First-principles data

Within PBEsol on HSE06 geometries, Tc on Al's site in alpha-Al2O3 (R-3c) (charge +2, spin 1, about C1 symmetry, nucleus: Tc with 6 O at 1.85 to 1.99 Å, part of the defect and with the most spin) (remark: not checked against measurements; the sign means little, as η is near 1) is found to have an eQV_zz/h for the technetium-99 nucleus of 37.1 MHz.